* (110) Cu1 O4 Y2 surface (space group Cmce), 7.4-Å-thick slab: HSE06 electronic DOS in a window of about ±0.2 eV centered on the Fermi energy 0.148 states/eV per atom
* (110) Rh1 Sc2 Zn1 surface (space group Fm3̄m), 11.5-Å-thick slab: HSE06 (remark: doubtful: it includes the strain energy of another functional's geometry) specific surface energy 1.4 J/m2
* (100) Al5 P2 Sb3 surface (space group Imm2), 6.2-Å-thick slab: HSE06 calculated E_g 0.6 eV
* Al12 Sr1 (space group C2/m), Zn_Al center (site 3 of 3), 1/24 substitution: BEEF-vdW (remark: doubtful: it includes the strain energy of another functional's geometry) substitutional energy 0.0 eV